Simulation summary

DFT-PBE gives a neutral tungsten-site vacancy (V_W) (next to 6 Se) in hexagonal WSeS (P-6m2) (24-atom cell, from the pure elements) (remark: doubtful: it includes the strain energy of another functional's geometry) a ΔEf of 4.44 eV.

vdW-DF-cx gives a neutral selenium-site vacancy (V_Se) (site 2 of 3) in trigonal W4S5Se3 (P3m1) (36-atom cell, from the pure elements) (remark: doubtful: it includes the strain energy of another functional's geometry) a ΔEf of 2.78 eV.

DFT-PBE predicts that a neutral tellurium-site vacancy (V_Te) in tetragonal KLiTe (P4/nmm) (under -1% of biaxial strain in the (001) plane, 24-atom cell, from the pure elements) has a ΔEf of 3.98 eV.

r2SCAN+D3(BJ) predicts that a neutral tellurium-site vacancy (V_Te) (next to 2 Sn and 1 Zr) in a sheet of ZrSnTe4 (36-atom cell, from the pure elements) (remark: doubtful: it includes the strain energy of another functional's geometry) has a ΔEf of 0.45 eV.

PW91 gives a neutral lead-site vacancy (V_Pb) in orthorhombic PbCl2 (24-atom cell, Cl-rich) (remark: doubtful: it includes the strain energy of another functional's geometry) a ΔEf of 0.58 eV.

DFT-r2SCAN gives neutral arsenic on the phosphorus site (As_P) in monoclinic Al4AsSb2P (Pm) (32-atom cell, from the pure elements) a ΔEf of 0.02 eV.

DFT-PBEsol gives a neutral Sb-on-As antisite in In3Sb2As (P21) (24-atom cell, from the pure elements) (remark: doubtful: it includes the strain energy of another functional's geometry) a ΔEf of 0.15 eV.

MS2 gives neutral copper on the mercury site (Cu_Hg) in stannite-type Cu2HgSiTe4 (32-atom cell, from the pure elements) (remark: doubtful: it includes the strain energy of another functional's geometry) a ΔEf of 0.80 eV.

DFT-PBE gives neutral niobium on the aluminum site (Nb_Al) (next to 8 Al, 3 Nb and 1 Ta) in monoclinic TaNbAl6 (C2/m) (24-atom cell, from the pure elements) (remark: doubtful: it includes the strain energy of another functional's geometry) a ΔEf of 1.89 eV.

MACE-MPA-0 (machine-learned potential) predicts that a neutral barium-site vacancy (V_Ba) in monoclinic BaTiO3 (Pm) (30-atom cell, from the pure elements) has a ΔEf of 8.23 eV.

DFT-PBE predicts that a neutral O vacancy (next to 1 Ge and 2 Si) in GeSiO4 (P21212) (24-atom cell, from the pure elements) has a ΔEf of 5.25 eV.

PET-OMat-S (machine-learned potential) gives a neutral zinc-site vacancy (V_Zn) (site 3 of 5) in trigonal CdZn5S6 (P3m1) (36-atom cell, from the pure elements) a ΔEf of 3.76 eV.

DFT-PBEsol predicts that neutral scandium on the gallium site (Sc_Ga) in rhombohedral GaSc3O6 (R-3) (40-atom cell, from the pure elements) (remark: doubtful: it includes the strain energy of another functional's geometry) has a ΔEf of -4.25 eV.

DFT-PBE predicts that a neutral Te vacancy in a sheet of MoSTe (under +1% of biaxial strain in its plane, 36-atom cell, from the pure elements) (remark: doubtful) has a ΔEf of 1.87 eV.

DFT-r2SCAN gives a neutral fluorine interstitial (F_i) in trigonal K2GeF6 (P-3) (27-atom cell, from the pure elements) a ΔEf of 1.06 eV.

DFT-PBE gives a neutral sulfur-site vacancy (V_S) (site 1 of 3) in 9R-ZnS (24-atom cell, S-rich) a ΔEf of 3.56 eV.

DFT-PBE gives a neutral germanium interstitial (Ge_i) in monoclinic SnGe3Te4 (Cm) (24-atom cell, from the pure elements) a ΔEf of 2.07 eV.

DFT (LDA) gives neutral aluminum on the arsenic site (Al_As) (next to 2 Al and 2 Ga) in tetragonal Ga2Al2PAs3 (P-4m2) (under +0.5% of biaxial strain in the (001) plane (on the ordered crystal's own axes), 32-atom cell, from the pure elements) (remark: doubtful: it includes the strain energy of another functional's geometry) a ΔEf of 2.86 eV.

rev-vdW-DF2 gives neutral tellurium on the niobium site (Te_Nb) in hexagonal NbHfTe4 (P-6m2) (24-atom cell, from the pure elements) a ΔEf of 1.96 eV.

SCAN predicts that a neutral aluminum-site vacancy (V_Al) (5-fold site) in tetragonal BaAl4 (I4/mmm) (under +1.5% of biaxial strain in the (001) plane, 25-atom cell, Al-rich) (remark: doubtful: it includes the strain energy of another functional's geometry) has a ΔEf of 1.44 eV.

DFT-PBEsol predicts that neutral interstitial hydrogen (H_i) in alpha-Zr (36-atom cell, from the pure elements) has a ΔEf of -0.59 eV.

rev-vdW-DF2 predicts that a neutral Si vacancy (site 1 of 4) in Ge11Si4C (Pm) (32-atom cell, from the pure elements) (remark: doubtful: it includes the strain energy of another functional's geometry) has a ΔEf of 1.84 eV.

SevenNet-0 (machine-learned potential) predicts that a neutral nitrogen-site vacancy (V_N) (next to 4 Mo and 2 W) in orthorhombic WMoN2 (Pmc2_1) (32-atom cell, from the pure elements) has a ΔEf of 1.54 eV.

DFT-PBEsol predicts that a neutral K vacancy in K2PdCl4 (P4/mmm) (28-atom cell, from the pure elements) has a ΔEf of 4.49 eV.